Simulation summary

| Crystal | Space group | Case | Functional | Remark | Result |
|---|---|---|---|---|---|
| TiGeO4 | P2/c | Sb incorporated on the Ti sublattice, site fraction 1/4 | HSE | doubtful | total spin moment ms of the cell 0.000 μ_B; highest spin moment of any atom 0.000 μ_B |
| Lu2MoO6 | I-42m | Zr incorporated on the Lu sublattice, site fraction 1/8 | N12 | - | total spin moment ms of the cell 1 μ_B; highest spin moment of any atom 0.586 μ_B |
| BaSrGa4O8 | Imm2 | Sn incorporated on the Ga sublattice, site fraction 1/8 | r²SCAN | - | total spin moment ms of the cell 1 μ_B; highest spin moment of any atom 0.159 μ_B |
| triclinic copper tungstate | - | Fe incorporated on the Cu sublattice, site fraction 1/4 | r2SCAN+rVV10 | not the ground state | total spin moment ms of the cell 7 μ_B; highest spin moment of any atom 3.970 μ_B |
| CsAcS2 | R3m | neutral Ac antisite on the Cs site, 28-atom host supercell | GGA-PBEsol | doubtful: the moment doesn't fit the electron count, so bands are partly filled on this k-mesh | total spin moment ms of the cell 1.25 μ_B; highest spin moment of any atom 0.178 μ_B |
| Zn2SnSiN4 | I-4 | neutral Zn-on-Si antisite, 40-atom cell | r²SCAN | doubtful: the moment doesn't fit the electron count, so bands are partly filled on this k-mesh | total spin moment ms of the cell 1.884 μ_B; highest spin moment of any atom 0.233 μ_B |
| monoclinic Cu2SiS3 | Cc | Mo substituting for Si, 1 in 6 | r²SCAN | - | total spin moment ms of the cell 2 μ_B |
| WMo2S3Se3 | P3m1 | neutral S antisite on the Mo site (next to 3 S and 3 Se), 36-atom host supercell | r2SCAN+D3(BJ)-ATM | doubtful: the moment doesn't fit the electron count, so bands are partly filled on this k-mesh | total spin moment ms of the cell 0.501 μ_B; highest spin moment of any atom 0.099 μ_B |
| fergusonite lutetium tantalate | C2/c | Ni incorporated on the Ta sublattice, site fraction 1/4 | r2SCAN+rVV10 | - | total spin moment ms of the cell 1 μ_B; highest spin moment of any atom 0.273 μ_B |
| Ba2LuInSe5 | P21 | neutral vacancy on the In sublattice, 36-atom host supercell | r2SCAN+D3(BJ) | - | total spin moment ms of the cell 1 μ_B; highest spin moment of any atom 0.374 μ_B |
| Rb2KRhCl6 | P-3m1 | S incorporated on the Cl sublattice, site fraction 1/18 | N12 | - | total spin moment ms of the cell 1 μ_B; highest spin moment of any atom 0.419 μ_B |
| MnVP2O8F2 | P-1 | neutral Mn-on-P antisite, 28-atom cell | r²SCAN | - | total spin moment ms of the cell 10 μ_B; highest spin moment of any atom 3.433 μ_B |
| BaMnZnSe3 | Cmcm | Sb incorporated on the Se sublattice (6-fold site), site fraction 1/18 | r2SCAN50 | not the ground state | total spin moment ms of the cell 29 μ_B; highest spin moment of any atom 4.649 μ_B |
| GeS2 (germanium disulfide) | P42/nmc | In incorporated on the Ge sublattice, site fraction 1/18 | r2SCAN+rVV10 | doubtful | total spin moment ms of the cell 1 μ_B |
| AlNbO4 | F-43m | P substituting for O, 1 in 16 | LAK | - | total spin moment ms of the cell 1 μ_B |
| Na2SrO2 | P-3m1 | neutral vacancy on the Sr sublattice, 45-atom host supercell | GGA-PBEsol | - | total spin moment ms of the cell 2 μ_B; highest spin moment of any atom 0.191 μ_B |